DFT results

With r²SCAN, we obtain for F at the Σ5 (001) twist grain boundary in fcc Ir (one solute atom per 0.74 nm²) (remark: not checked against measurements) a surface binding energy of the solute relative to a substitutional site in bulk Ir, negative for binding, for the site inherited from the cleaved boundary of -4.12 eV.
With r²SCAN, we obtain for P segregant at the N-terminated Ir(111)/TiN(111) coincidence interface (one solute atom per 1.02 nm², matched at 16:13 surface cells, rotated by 13.9°, TiN strained by 0.8% and 0.8%) (remark: not checked against measurements; an idealized interface, with no sites tried inside the TiN) a surface segregation energy, substitutional solute in bulk Ir to the TiN fracture surface, negative if bound of -2.67 eV.